Computed values

According to PET-OMat-S (machine-learned potential), WMo in Cmmm (under biaxial strain of +2% in the (100) plane) (remark: without LO-TO splitting) has a highest-frequency Γ mode without LO–TO splitting of 218 cm⁻¹.

According to PBE+U, Sr3MnGe2O9 in C2/c has a formation energy of -2.61 eV atom⁻¹.

At the PBE level, quartz (silicon dioxide) in P3221 shows an incompressibility of 42 GPa. When it is measured, the bulk modulus is 37 GPa (quartz, adiabatic).

According to PBE, AuGaSe2 in C2/m has a ⟨d⟩ from the Se site to its 5 NNs of 2.713 Å.